First-principles data

At the r²SCAN+rVV10 level, K$_{2}$B$_{2}$Se$_{7}$ [No. 15] (at 600 kelvin) shows a frequency below which heat is carried in 100 nm grains (50%) of 26 cm-1 and a frequency below which heat is carried in 100 nm grains (90%) of 99 cm-1.